{"formula": "reaction Al(N(CH3)2)2(EtCp)* → Al(N(CH3)2)2* + (EtCp)* on Al-terminated RuAl(100)", "xc": "r²SCAN+rVV10//rev-vdW-DF2", "remark": "this method puts whole depositions too far uphill", "reaction energy relative to isolated adsorbed species, without coadsorbate interactions [eV]": 0.28}
{"formula": "the reaction Mo(HN(CH3)2)(N(CH3)2)(NH)* → Mo(N(CH3)2)(NH)* + HN(CH3)2* on Mo/N-terminated β-Mo2N(001)", "xc": "r²SCAN+rVV10//rev-vdW-DF2", "remark": "this method puts whole depositions too far uphill", "reaction energy relative to isolated adsorbed species, without coadsorbate interactions [eV]": -0.25}
{"formula": "the reaction CH3OH* → CH2OH* + H* on Rh(211)", "xc": "optB88-vdW//rev-vdW-DF2", "remark": "not checked against measurements", "reaction energy relative to isolated adsorbed species, without coadsorbate interactions [eV]": -0.28}
{"formula": "Mo–H bond cleavage in adsorbed MoH, leaving Mo* and H*, on Mo5Si3(110) with Si termination", "xc": "RPBE//rev-vdW-DF2", "remark": "this method puts whole depositions too far uphill", "reaction energy relative to isolated adsorbed species, without coadsorbate interactions [eV]": 0.04}
{"formula": "reaction iPr-dad* → 2 CH3CH(CH3)NCH* on Si-terminated CoSi2(111)", "case": "iPr-dad: 1,4-diisopropyl-1,4-diazabutadiene", "xc": "RPBE//rev-vdW-DF2", "remark": "not checked against measurements", "reaction energy relative to isolated adsorbed species, without coadsorbate interactions [eV]": -0.63}
{"formula": "the reaction CH3CCC(CH3)O* → CH3CCCCH3* + O* on Al/Rh-terminated RhAl(110)", "xc": "rev-vdW-DF2", "remark": "not checked against measurements", "reaction energy relative to isolated adsorbed species, without coadsorbate interactions [eV]": 0.17}
{"formula": "the reaction SiCl3OC(CH3)(CHC(CH3)(O))* → SiCl2OC(CH3)(CHC(CH3)(O))* + Cl* on Ru/Si-terminated CsCl-type RuSi(110)", "xc": "rev-vdW-DF2", "remark": "not checked against measurements; a lower, chelated state may have been missed", "reaction energy relative to isolated adsorbed species, without coadsorbate interactions [eV]": -0.93}
{"formula": "Al(CH3)3F(ads) → Al(CH3)3(ads) + F(ads) on the Mo(111) surface", "xc": "RPBE//rev-vdW-DF2", "remark": "this method puts whole depositions too far uphill", "reaction energy relative to isolated adsorbed species, without coadsorbate interactions [eV]": -1.02}
{"formula": "clean W(110) surface", "case": "reaction Mo(CO)6 → Mo(CO)5* + CO* at a full inhibitor layer of benzotriazole (bound by benzotriazole → C6H5N3*; 2.0 per nm²), 1.48 nm² surface unit cell", "xc": "rev-vdW-DF2//r²SCAN+rVV10", "remark": "not checked against measurements", "E(adsorbed products) − E(separated reactants) [eV]": -1.61}
{"formula": "otherwise hydrogen-terminated Si(001) 2x1 surface with non-rebonded SB-type steps", "case": "reaction SiH2CH3* + H* → SiH2* + CH4(g) (elimination from an adsorbed fragment; the group's CH3 leaves with the other site's H) at two neighbouring atoms of a step's edge (Si-SiH2CH3 and Si-H), surface cell area 4.73 nm²", "xc": "HSE06-D3(BJ)//r²SCAN+rVV10", "remark": "not checked against measurements; the path's product lies well above the lowest", "reaction energy including product desorption [eV]": 2.20, "energy change of reaction up to the adsorbed products [eV]": 2.07, "desorption energy E_des (gaseous product) [eV]": 0.13}
{"formula": "amorphous ZrO2", "case": "reaction Zr-O + NH3 → Zr-NH2 + H-O of one molecule with one Zr-O bond, at one 2.03 Å bond picked for a low transition state, with the attacked Zr bonded to 7 O, and the leaving O to 3 Zr at angles of 106° and 110° to the bond", "xc": "r²SCAN+rVV10", "remark": "this method missed its lab check on reaction energies; a learned potential made the glass; other bonds change too; the search is unsure in glasses with a metal; the attacked bond doesn't fully break", "product-state energy with the free molecule plus empty glass as the zero of energy (negative = more stable) [eV]": -0.08}
{"formula": "CH3C(O)2CC(CH)O* fragmentation step giving CH3C(O)O* + CHC(C)O* on an Ru(10-15) slab", "xc": "r²SCAN+rVV10//rev-vdW-DF2", "remark": "not checked against measurements", "reaction energy relative to isolated adsorbed species, without coadsorbate interactions [eV]": -1.06}